{"compound": "monoclinic ZrO2", "space_group": "P21/c", "system": "Cl on O's site next to Hf on Zr's site, charge 0, spin 1/2, on the O site with 3 Zr at a mean 2.09 Å, about C1 symmetry", "method": "HSE06 hybrid DFT", "net spin on all the Cl atoms [electrons]": 0.01, "net spin on all the Hf atoms [electrons]": 0.00, "net spin on all the O atoms [electrons]": 0.28, "net spin on all the Zr atoms [electrons]": 0.71}